Calculated properties

1. CH3C(CH2)NH2 adsorbed on Al/Cu-terminated θ-CuAl2(101): detailed balance with unit sticking on optB88-vdW//rev-vdW-DF2 (remark: the same calculation in rev-vdW-DF2 missed its lab check on binding energies) log₁₀ of the desorption rate coefficient in s⁻¹ at 200 °C 7.0, log₁₀ of the desorption rate coefficient in s⁻¹ at 300 °C 8.7, log₁₀ of the desorption rate coefficient in s⁻¹ at 400 °C 9.8
2. Al(Me-amd)I2 adsorbed on Al/Sc-terminated Al3Sc(111), Me-amd: N,N'-dimethylacetamidinate: detailed balance with unit sticking on r²SCAN+rVV10//rev-vdW-DF2 (remark: the same calculation in rev-vdW-DF2 missed its lab check on binding energies; an adsorbate has partly split; some starts fell apart, so it may be short-lived) log₁₀ of the desorption rate coefficient in s⁻¹ at 200 °C -2.2, log₁₀ of the desorption rate coefficient in s⁻¹ at 300 °C 1.5
3. SiBr3Cl adsorbed on Si-terminated HfSi(210) (axes b < c < a): detailed balance with unit sticking on rev-vdW-DF2 (remark: this method missed its lab check on binding energies) log₁₀ of the desorption rate coefficient in s⁻¹ at 200 °C 8.2, log₁₀ of the desorption rate coefficient in s⁻¹ at 300 °C 9.6, log₁₀ of the desorption rate coefficient in s⁻¹ at 400 °C 10.6
4. chd adsorbed on Si/Ti-terminated Ti5Si3(0001), chd: 1,3-cyclohexadiene: detailed balance with unit sticking on r²SCAN+rVV10//rev-vdW-DF2 (remark: the same calculation in rev-vdW-DF2 missed its lab check on binding energies; run without spin, with rev-vdW-DF2's change with spin added; the program warned about an electronic state) log₁₀ of the desorption rate coefficient in s⁻¹ at 200 °C -9.5, log₁₀ of the desorption rate coefficient in s⁻¹ at 300 °C -4.6, log₁₀ of the desorption rate coefficient in s⁻¹ at 400 °C -1.2
5. H2 on aluminum-terminated D0₂₃-structured ZrAl3(110): detailed balance with unit sticking on rev-vdW-DF2 (remark: this method missed its lab check on binding energies) log₁₀ of the desorption rate coefficient in s⁻¹ at 200 °C 11.4, log₁₀ of the desorption rate coefficient in s⁻¹ at 300 °C 11.4, log₁₀ of the desorption rate coefficient in s⁻¹ at 400 °C 11.3
6. PtF3 adsorbate on Pt(111): detailed balance with unit sticking on rev-vdW-DF2 (remark: this method missed its lab check on binding energies) log₁₀ of the desorption rate coefficient in s⁻¹ at 200 °C -18.1, log₁₀ of the desorption rate coefficient in s⁻¹ at 300 °C -11.8, log₁₀ of the desorption rate coefficient in s⁻¹ at 400 °C -7.5
7. Al(EtCp) adsorbed on Al-terminated Ni2Al3(10-11): detailed balance with unit sticking on rev-vdW-DF2 (remark: this method missed its lab check on binding energies) log₁₀ of the desorption rate coefficient in s⁻¹ at 200 °C -1.9, log₁₀ of the desorption rate coefficient in s⁻¹ at 300 °C 1.4, log₁₀ of the desorption rate coefficient in s⁻¹ at 400 °C 3.7
8. Ti(CH3CH(CH3)O)4 adsorbed on Si/Ti-terminated C54-TiSi2(131) (axes a < b < c): detailed balance with unit sticking on optB88-vdW//rev-vdW-DF2 (remark: the same calculation in rev-vdW-DF2 missed its lab check on binding energies) log₁₀ of the desorption rate coefficient in s⁻¹ at 200 °C -20.4, log₁₀ of the desorption rate coefficient in s⁻¹ at 300 °C -13.1, log₁₀ of the desorption rate coefficient in s⁻¹ at 400 °C -8.0
9. EtCpH* on Ir(100), EtCpH: 1-ethylcyclopentadiene: detailed balance with unit sticking on r²SCAN+rVV10//rev-vdW-DF2 (remark: the same calculation in rev-vdW-DF2 missed its lab check on binding energies) log₁₀ of the desorption rate coefficient in s⁻¹ at 200 °C -18.4, log₁₀ of the desorption rate coefficient in s⁻¹ at 300 °C -11.9, log₁₀ of the desorption rate coefficient in s⁻¹ at 400 °C -7.3
10. Rh(111)-adsorbed BH2N(C(CH3)(NCH3))(CH3): detailed balance with unit sticking on optB88-vdW//rev-vdW-DF2 (remark: the same calculation in rev-vdW-DF2 missed its lab check on binding energies; a lower, chelated state may have been missed) log₁₀ of the desorption rate coefficient in s⁻¹ at 400 °C -0.9
11. adsorbed Ru(CO)4 on Al/Ru-terminated RuAl(110): detailed balance with unit sticking on RPBE//rev-vdW-DF2 (remark: the same calculation in rev-vdW-DF2 missed its lab check on binding energies; a bond is so stretched that an adsorbate may be little more than its pieces; a ligand is bound by another atom than usual) log₁₀ of the desorption rate coefficient in s⁻¹ at 200 °C -12.4, log₁₀ of the desorption rate coefficient in s⁻¹ at 300 °C -6.6, log₁₀ of the desorption rate coefficient in s⁻¹ at 400 °C -2.6
12. adsorbed CH3OH on Hf/N-terminated HfN(100): detailed balance with unit sticking on rev-vdW-DF2 (remark: this method missed its lab check on binding energies) log₁₀ of the desorption rate coefficient in s⁻¹ at 200 °C 7.2, log₁₀ of the desorption rate coefficient in s⁻¹ at 300 °C 8.7, log₁₀ of the desorption rate coefficient in s⁻¹ at 400 °C 9.7